Simulation summary

[HSE06+D3(BJ)//r2SCAN+rVV10] Ru_2 on hydroxylated monoclinic HfO2(-111), terminal OH density 2.3 nm⁻², bridging OH density 2.3 nm⁻², no chemical reaction with the support (remark: the same calculation in r2SCAN+rVV10 missed its lab check; rests on an intact structure that is metastable against reacting with the surface): energy of the heaped or upright form less the flat-lying form = 0.53 eV
[RPBE] a 5-atom Re cluster on Cu(111), unreacted with the surface (remark: the same calculation in r2SCAN+rVV10 missed its lab check): energy of the heaped or upright form less the flat-lying form = -0.75 eV
[HSE06+D3(BJ)//r2SCAN+rVV10] adsorbed bismuth cluster of 6 atoms on single-layer MoTe2, no chemical reaction with the support (remark: the same calculation in r2SCAN+rVV10 missed its lab check; the flat form isn't level): energy of the heaped or upright form less the flat-lying form = -1.70 eV
[PBEsol] a 3-atom Re cluster on bare MgO(100), unreacted with the surface (remark: the same calculation in r2SCAN+rVV10 missed its lab check; the flat form isn't level): energy of the heaped or upright form less the flat-lying form = -0.09 eV
[HSE06+D3(BJ)//r2SCAN+rVV10] Re_4 adsorbed on a 2D h-BN monolayer, no chemical reaction with the support (remark: the same calculation in r2SCAN+rVV10 missed its lab check; the flat form isn't level): energy of the heaped or upright form less the flat-lying form = 0.28 eV
[PBEsol] Ni_4 cluster on β-Si3N4(10-10) with 4.5 NH2 and 4.5 NH groups per nm², no chemical reaction with the support (remark: the same calculation in r2SCAN+rVV10 missed its lab check; an atom lies within the surface; a lower flat form between the capping groups may have been missed): energy of the heaped or upright form less the flat-lying form = -0.63 eV
[r2SCAN+rVV10] Zn_4 cluster on the clean distorted cubic TaN(100) surface, no chemical reaction with the support (remark: this method missed its lab check; the slab's magnetism may be an artefact; a soft, vacancy-free slab, unlike the real crystal): energy of the heaped or upright form less the flat-lying form = 0.38 eV
[RPBE] Mg_6 on clean TiC(100), no chemical reaction with the support (remark: the same calculation in r2SCAN+rVV10 missed its lab check; a larger cell may hold a lower, longer shape): energy of the heaped or upright form less the flat-lying form = 0.65 eV
[r2SCAN+rVV10] In_4 on clean RuAl(110), no chemical reaction with the support (remark: this method missed its lab check; a larger cell may hold a lower, longer shape; the slab's magnetism may be an artefact): energy of the heaped or upright form less the flat-lying form = 0.86 eV
[r2SCAN+rVV10] 5-atom Mg cluster on clean TiSi2(001) in the C54 structure, no chemical reaction with the support (remark: this method missed its lab check; rests on an intact structure that is metastable against reacting with the surface; the thin slab distorts; the surface is metastable, as it has a lower form): energy of the heaped or upright form less the flat-lying form = 0.37 eV
[r2SCAN+rVV10] cluster of 4 Nb atoms on Ta(110), no chemical reaction with the support (remark: this method missed its lab check): energy of the heaped or upright form less the flat-lying form = 2.13 eV
[PBEsol] a 6-atom Zn cluster on bare wurtzite ZnO(10-10), unreacted with the surface (remark: the same calculation in r2SCAN+rVV10 missed its lab check; a larger cell may hold a lower, longer shape): energy of the heaped or upright form less the flat-lying form = 0.06 eV
[RPBE] Rh_4 on clean IrO2(110), no chemical reaction with the support (remark: the same calculation in r2SCAN+rVV10 missed its lab check; may include a change of the surface itself; the thin slab distorts): energy of the heaped or upright form less the flat-lying form = 0.45 eV
[r2SCAN+rVV10] a 6-atom Mg cluster on Si(100)-(2×1), with one H on each dimer atom, unreacted with the surface (remark: this method missed its lab check; a lower flat form between the capping groups may have been missed; a larger cell may hold a lower, longer shape; rests on an intact structure that is metastable against reacting with the surface): energy of the heaped or upright form less the flat-lying form = -0.66 eV
[RPBE] 5-atom Mn cluster on bare β-Mo2N(001), no chemical reaction with the support (remark: the same calculation in r2SCAN+rVV10 missed its lab check; rests on an intact structure that is metastable against reacting with the surface): energy of the heaped or upright form less the flat-lying form = 0.45 eV